HSEsol run on Cr6SnSi in P-3 (remark: doubtful: it includes the strain energy of another functional's geometry) finished: configurational energy (Pm-3 ordering taken as zero) = -17.28 meV/atom